Simulation summary

r2SCAN run on tetragonal PtCo₂Ti (P4/mmm, no. 123) finished: total magnetic moment per atom = 0.46 Bohr magnetons per atom
r2SCAN+rVV10 run on monoclinic CrNbP₃ (C2/m, no. 12) finished: ΔHf = -0.64 eV per atom
r2SCAN+U run on monoclinic N₃H₁₂Cu₄F₁₁ (C2, no. 5) finished: maximum on-site magnetic moment = 0.80 μ_B, net magnetization = 0.00 T, energy of the lowest non-ferromagnetic order relative to the ferromagnetic state = -12 meV per magnetic atom
r2SCAN+U run on tetragonal Ni₂MgCuO₄ (I4/mmm, no. 139) (remark: not an altermagnet) finished: degree of spin polarisation of a current flowing in the best direction = 0.00 %, maximum altermagnetic spin splitting = 0.00 eV, average altermagnetic spin splitting = 0.000 eV
r2SCAN run on tetragonal AuHfGeAs (P4/nmm, no. 129) finished: mass density = 11.83 g/cc, signed distance to the hull of all other phases (positive above) = 170 meV atom⁻¹, crystal binding energy relative to isolated atoms = 4.55 eV per atom, electronic density of states at the Fermi level N(EF) = 0.17 per eV per atom
r2SCAN run on tetragonal V₆SbP (P4₂22, no. 93) (remark: the magnetic order is undecided) finished: total magnetic moment per atom = 0.05 Bohr magnetons per atom
r2SCAN+rVV10 run on rhombohedral FeS (R3̄m, no. 166) finished: ΔHf = -0.39 eV per atom; vs measured: FeS (iron-rich pyrrhotite): formation enthalpy = -23.9 kcal/mol (298 K)
r2SCAN run on monoclinic CoFeTi₂Si (Cm, no. 8) finished: V/N = 13.0 Å³/atom
r2SCAN+rVV10 run on triclinic Au₅AgSe₃ (P1̄, no. 2) finished: total magnetic moment per atom = 0.00 Bohr magnetons per atom
r2SCAN+rVV10 run on orthorhombic RuCuO₄ (Cmmm, no. 65) finished: total magnetic moment per atom = 0.00 Bohr magnetons per atom
r2SCAN+U run on hexagonal ScFeZn₂O₅ (P6₃/mmc, no. 194) finished: V/N = 11.8 Å³/atom
r2SCAN run on TmB13C (Ima2) finished: V/N = 7.8 Å³/atom